Calculated properties

r2SCAN+rVV10 run on amorphous SiO2 with 4.1 OH per nm², band of the O-H stretch of hydrogen-bonded OH bonded to Si (the lower in wavenumber of 2 such; one mode per cell) at the reacting site before the step O-H* + SiMe3(NC4H8) → O-SiMe2(NC4H8)* + CH4, 1.5 nm² cell (remark: such values missed their lab check in r2SCAN+rVV10; one small patch, and a learned potential made the glass) finished: harmonic vibrational frequency = 3516 1/cm, harmonic frequency with H replaced by D = 2565 1/cm